DFT results

TaMoSe₄ in Pmmn, free-standing 2D crystal, 1 monolayer
functional: PBE+D3(BJ)
N(E) within ~0.2 eV of EF: 0.599 states/eV per atom

PbSiGe₂ in Pmn2₁
functional: PET-OMAD-S (machine-learned potential)
formation energy: 0.2 eV per atom

Ni₃Sn₂Sb₂ in C2/m
functional: PET-OMat-S (machine-learned potential)
GH: 39.69 GPa
aggregate Young's modulus Y (VRH): 105.0 GPa

2H-copper indium oxide, substitutional palladium on the copper site, site fraction 1/8
functional: GGA-PBEsol
lattice parameter a: 3.298 Å
cell length c: 11.66 Å
average of the 2 shortest interatomic distances from the doping site: 1.986 Å
relative change in mean atomic volume: 0.355 %

IrCo₂Ni in P2₁/m, (100) facet, t_film = 5.1 Å
functional: GGA-PBE
γ_surf: 2.5 J/m²

Co₃PtGeSi₃ in R3
functional: GGA-PBE
N(E) within ~0.4 eV of EF: 0.395 states/eV per atom

CsAg₃S₂ in C2/m, (100) facet, t_film = 7.3 Å
functional: GGA-PBEsol
EA: 3.2 eV

TiVO3 in R3c, Pb substituting for V, 25% Pb
functional: WC
remark: not the ground state
total magnetization of the cell: 8.987 Bohr magnetons
largest atomic spin magnetic moment: 1.903 Bohr magnetons